First-principles data

initially bare ZrN(100), after adsorbing 14.3 Cl per nm², 0.84 nm² cell by RPBE//r2SCAN+rVV10 (remark: a rebuilt layer, which a real surface needn't reach; its electronic state is in doubt; the slab may be too thin; this coverage is unstable against its neighbours, or a lower structure was missed) → surface work function 4.99 eV, Φ(modified) − Φ(unmodified) 2.86 eV
A-type lanthanum oxide, Zr–O defect pair (Zr_{La}–O_{i}), charge +1, on the O site with 6 La at 2.73 Å, atom: O with 1 O at 1.47 Å, 1 Zr at 2.27 Å and 3 La at 2.50 to 3.11 Å, part of the defect by HSE06 ΔSCF on r2SCAN geometries (remark: such values missed their lab check) → O 1s BE shift referenced to the mean over O sites in the pristine host 3.10 eV
silicon vacancy (V_Si) in the vicinity of the Si(001)-HfO2 interface, 3.1 Å into the Si from interface 1, the upper (001) face of Si against HfO2 by HISS (remark: one site in one model; includes a wider rearrangement of the stack; the carrier is trapped on other atoms nearby; its rebonding leaves an atom further out short of a bond; the same calculation in HSE06 missed its lab check) → Et − Ev (+2/+1), Si 0.92 eV
pristine W(110), ordered monolayer of the phosphonic acid C6H7O3P (R-PO(OH)2 → RPO3H* + ½ H2, R = phenyl) by r2SCAN+rVV10 on rev-vdW-DF2 geometries (remark: this kind of calculation missed its lab check; at one density or more, a ring has leant over, and binds through its carbons; at one density or more, a proton has passed between the heads, so the equation gives their average form) → grafting density σ with minimum energy per molecule (σ = 3.54, 4.04 or 4.72) 4.04 molecules/nm²